First-principles data

Crystal  Space group  Theory  Result
Bi2MnSe4  Fd-3m  r2SCAN+rVV10  magnetization M 0.00 μB per atom
Mn4(C2O4)(PO4)2·2H2O  P21/c  HSE06 hybrid DFT  maximum absolute local magnetic moment on Mn (atomic-sphere integration) 4.23 μB